Simulation summary

Compound, System, Method, Remark, Result
bare Ge(001)-2×1 surface, "reaction Al (adatom) + Ge (top layer) → Al (top layer) + Ge (adatom) (an adatom's exchange into the top layer), slab model with a 2.56 nm² lateral cell", HSE06-D3(BJ)//r2SCAN+rVV10, not checked against measurements, activation barrier 0.62 eV; reverse activation energy 0.59 eV
"Si0.5Ge0.5(100) surface with OH on the Si atom and H on the Ge atom of every dimer, on alternating sides of the dimer row", "etch step (*Ge)(*GeH)(*Si)Si(OH) + H2O(g) + H2O(g) → (*Ge)(*Si)Si(OH)2 + *GeH2 + H2O(g) (H2O breaking the Si-Ge dimer bond, with a second H2O as the proton's relay), reacting Si initially bonded to O (1.66 Å), Si (2.36 Å), Ge (2.40 Å) and Ge (2.46 Å), breaking the 2.46 Å bond, cell area 1.22 nm²", HSE06-D3(BJ)//r2SCAN+rVV10 with a ωB97M-V cluster correction, r2SCAN+rVV10 missed its lab check on barriers; a higher saddle may lie on the way; one random arrangement of the alloy, "intrinsic activation barrier (referenced to the adsorbed reactants) 1.11 eV; barrier height relative to the separated reactants -0.08 eV; backward activation energy Ea,b (adsorbed products as reference) 1.64 eV"